Formula & Space group & Functional & Result \\
\hline
MgLa₂Zn₃Al₄ & P4̄m2 & PET-OMAD-S (machine-learned potential) & second-order elastic constant C44 46.32 GPa; VRH Poisson's ratio 0.272; aggregate compressional wave velocity VP 4.733 km s⁻¹; polycrystalline transverse sound velocity 2.647 km s⁻¹; Debye characteristic temperature from elastic data 322.4 K \\
CaSbO₃ & R3̄ & SevenNet-l3i5+D3(BJ) (machine-learned potential) & second-order elastic constant C44 52.76 GPa; VRH Poisson's ratio 0.305; aggregate compressional wave velocity VP 6.111 km s⁻¹; polycrystalline transverse sound velocity 3.237 km s⁻¹; Debye characteristic temperature from elastic data 450.0 K \\
CaPdCl₄ & I4/mcm & MACE-MPA-0 (machine-learned potential) & second-order elastic constant C44 13.83 GPa; VRH Poisson's ratio 0.340 \\
HfTa₂CrC₃ & R3m & PET-OMat-S (machine-learned potential) & second-order elastic constant C44 84.85 GPa; VRH Poisson's ratio 0.265; aggregate compressional wave velocity VP 5.369 km s⁻¹; polycrystalline transverse sound velocity 3.037 km s⁻¹; Debye characteristic temperature from elastic data 438.2 K \\
MgTaRuCu & F4̄3m & DFT (PBEsol) & second-order elastic constant C44 83.64 GPa; VRH Poisson's ratio 0.366; aggregate compressional wave velocity VP 4.871 km s⁻¹; polycrystalline transverse sound velocity 2.240 km s⁻¹; Debye characteristic temperature from elastic data 305.9 K \\
Sc₆C₃N₂ & R3̄m & MACE-MPA-0 (machine-learned potential) & second-order elastic constant C44 62.57 GPa; VRH Poisson's ratio 0.313; aggregate compressional wave velocity VP 6.997 km s⁻¹; polycrystalline transverse sound velocity 3.653 km s⁻¹; Debye characteristic temperature from elastic data 493.5 K \\
Zr₆O₂N & P3̄1m & SevenNet-0 (machine-learned potential) & second-order elastic constant C44 44.66 GPa; VRH Poisson's ratio 0.363; aggregate compressional wave velocity VP 6.160 km s⁻¹; polycrystalline transverse sound velocity 2.860 km s⁻¹; Debye characteristic temperature from elastic data 382.5 K \\
Rb2I3BrF2 & I4mm & N12 & second-order elastic constant C44 -0.90 GPa \\